Computed values

1. ilmenite ZnSnO3: DFT-PBEsol (remark: without LO-TO splitting) top optical phonon 607 cm-1
2. Zr5Al (space group Cmmm), lattice parameters set to Zr5In values: DFT-PBEsol (remark: without LO-TO splitting) top optical phonon 238 cm-1
3. RbMgAuTe2 (space group Cmme): DFT-r2SCAN (remark: without LO-TO splitting) top optical phonon 286 cm-1
4. MoNbCu3Al3 (space group P4mm): DFT-PBEsol (remark: without LO-TO splitting) top optical phonon 363 cm-1
5. CuIn4 (space group Pm-3m): SOGGA (remark: without LO-TO splitting) top optical phonon 258 cm-1
6. Ba2CuNiO4 (space group C2/m), (001) biaxial strain, ε = -2%: DFT-HSE06 (remark: without LO-TO splitting) top optical phonon 593 cm-1
7. PdCu2Sn2 (space group P-6m2): PET-OMat-S (machine-learned potential) (remark: without LO-TO splitting) top optical phonon 213 cm-1
8. Hf3Se2Te4 (space group P-3m1): rVV10 (remark: without LO-TO splitting) top optical phonon 196 cm-1
9. CaMnSe2O8 (space group C2/m): DFT-HSE06 (remark: without LO-TO splitting) top optical phonon 976 cm-1
10. ScZrN (space group P-6m2), +1.5% biaxial strain in the (11-20) plane, other dimensions held: DFT-PBEsol (remark: without LO-TO splitting) top optical phonon 541 cm-1
11. In2Al2NP3 (space group Pmm2), +3% strain applied along the [010] axis: DFT-HSE06 (remark: without LO-TO splitting) top optical phonon 635 cm-1
12. InCoF6 (space group R-3): DFT-PBEsol (remark: without LO-TO splitting) top optical phonon 581 cm-1
13. ordered InAs0.75Sb0.25 (space group R3m), (0001) biaxial strain, ε = -0.5%: DFT-PBEsol (remark: without LO-TO splitting) top optical phonon 214 cm-1
14. 1T-HfSe2, shear strain of +3% between the [1-100] and [0001] directions: MACE-MPA-0+D3(BJ) (machine-learned potential) (remark: without LO-TO splitting) top optical phonon 213 cm-1
15. Al8NP7 (space group P-4m2), P = 1.5 GPa: DFT-r2SCAN (remark: without LO-TO splitting) top optical phonon 556 cm-1
16. Mg3Se2Te (space group Imm2): DFT-PBEsol (remark: without LO-TO splitting) top optical phonon 289 cm-1
17. AgHgInSe3 (space group Cm): DFT-r2SCAN (remark: without LO-TO splitting) top optical phonon 215 cm-1
18. Ba2CaZn3O3S3 (space group R3), (0001) biaxial strain, ε = -4.5%: DFT-PBEsol (remark: without LO-TO splitting) top optical phonon 550 cm-1
19. MnAu4 (space group I4/m), lattice parameters set to TiAu4 values: DFT-r2SCAN (remark: without LO-TO splitting) top optical phonon 161 cm-1
20. AgAlSeTe (space group I212121): DFT-PBEsol (remark: without LO-TO splitting) top optical phonon 338 cm-1
21. Ti2VSi3 (space group Amm2), at 4 GPa: DFT-r2SCAN (remark: without LO-TO splitting) top optical phonon 431 cm-1
22. CuAsS (space group P-3m1), (10-10) biaxial strain, ε = -0.8%: DFT-PBEsol (remark: without LO-TO splitting) top optical phonon 357 cm-1
23. ordered MgSe0.5Te0.5 (space group P3m1): DFT-r2SCAN (remark: without LO-TO splitting) top optical phonon 295 cm-1
24. InGa4Sb5 (space group R3m), at 6 GPa: DFT-PBEsol (remark: without LO-TO splitting) top optical phonon 245 cm-1
25. Ge2Si3C3 (space group P3m1), shear strain of +3% between the [11-20] and [1-100] directions: PET-OMAD-S (machine-learned potential) (remark: without LO-TO splitting) top optical phonon 797 cm-1
26. Cd3Zn2STe4 (space group Cm): DFT-PBEsol (remark: without LO-TO splitting) top optical phonon 286 cm-1
27. CsTlK2I4 (space group P2/m): HISS (remark: without LO-TO splitting) top optical phonon 113 cm-1
28. BeZn3Te4 (space group I-42m): DFT-r2SCAN (remark: without LO-TO splitting) top optical phonon 428 cm-1
29. Sc2NbZn (space group P4/mmm), (100) biaxial strain, ε = -1.2%: PET-OMat-S (machine-learned potential) (remark: without LO-TO splitting) top optical phonon 228 cm-1
30. Ba2ZrSnO6 (space group I4/m): DFT-PBEsol (remark: without LO-TO splitting) top optical phonon 770 cm-1
31. K2Ti2O5 (space group C2/m): DFT-PBEsol (remark: without LO-TO splitting) top optical phonon 896 cm-1
32. MgNb2Ni3 (space group P4/mmm), (001) biaxial strain, ε = +0.8%: DFT-PBEsol (remark: without LO-TO splitting) top optical phonon 288 cm-1